cubic SrTiO₃ (Pm-3m) doped with Sb on 3.7% of the Ti sites (6.2×10²⁰ cm⁻³), periodically doped with neutral impurities, r2SCAN cell parameters from before doping, excluding SOC / LAK on r2SCAN geometries (remark: not checked against measurements; forms that distort the whole host were lower) / number of free electrons per dopant atom 1
rhombohedral InGaZnO₄ (R3m) with Ce substituting for 11.1% of the Zn (1.4×10²¹ dopants per cm³), crystal with separate Ga and Zn layers, neutral dopants in a periodic supercell, undoped r2SCAN lattice parameters, without SOC / HSE06 on r2SCAN geometries (remark: not checked against measurements; one dopant per cell can't show mixed charge states) / number of free electrons per dopant atom 1